- V_P close to the coherent In0.5Ga0.5P/GaAs(001) heterointerface, In0.5Ga0.5P strained to GaAs, 0.7 Å into the In0.5Ga0.5P from interface 1, at a site bonded to 3 Ga + 1 In: DFT-HSE06 (remark: one site in one model; one charge is only metastable; includes a wider rearrangement of the stack; not converged with the cell's size; this method missed its lab check; includes rebonding) vertical level above valence band of GaAs (charge -2 to -3) 1.62 eV, relaxation energy after the vertical transition (charge -2 to -3) 0.36 eV, vertical level above valence band of GaAs (charge -3 to -2) 0.94 eV, relaxation energy after the vertical transition (charge -3 to -2) 0.32 eV, mass-weighted displacement ΔQ between the charge states (-2/-3) 5.9 amu^½ Å
- As vacancy in the interface region of Al2O3 on As-terminated GaAs(001), 9.4 Å into the GaAs from interface 1, the upper As-terminated (001) face of GaAs against Al2O3, at a site bonded to 4 Ga: DFT-HSE06 (remark: one site in one model; a metastable level; this method missed its lab check; includes rebonding) vertical level above valence band of GaAs (charge +1 to 0) 1.15 eV, relaxation energy after the vertical transition (charge +1 to 0) 0.39 eV, vertical level above valence band of GaAs (charge 0 to +1) 0.38 eV, relaxation energy after the vertical transition (charge 0 to +1) 0.38 eV, mass-weighted displacement ΔQ between the charge states (+1/0) 5.9 amu^½ Å